First-principles data

Q: What does harmonic transition-state theory on r2SCAN+rVV10//rev-vdW-DF2 give for CCHCHCHC(C)CHC* → CCHC(C)CHCHCC* + H* on Ru(0001) precovered with 3.9 O/nm² (surface cell area 1.02 nm²) (remark: the same calculation in rev-vdW-DF2 missed its lab check on clean surfaces' barriers)?
A: The base-10 logarithm of the forward reaction rate constant in s⁻¹ at 200 °C is -3.1, the base-10 logarithm of the forward reaction rate constant in s⁻¹ at 300 °C is -0.2 and the base-10 logarithm of the forward reaction rate constant in s⁻¹ at 400 °C is 1.9.

Task: estimate the harmonic transition-state theory on optB88-vdW//rev-vdW-DF2 result for the reaction MoOCl3* → MoOCl2* + Cl* on Mo(110) (remark: the same calculation in rev-vdW-DF2 missed its lab check on barriers; it probably has a faster way to split).
Answer: base-10 logarithm of the forward reaction rate constant in s⁻¹ at 200 °C 10.5, base-10 logarithm of the forward reaction rate constant in s⁻¹ at 300 °C 10.9, base-10 logarithm of the forward reaction rate constant in s⁻¹ at 400 °C 11.1, 300 °C reverse rate constant per site at unit coverages, log10(k/s⁻¹) 7.3 and log₁₀ of the surface reaction probability per collision from the gas phase at 300 °C 0.0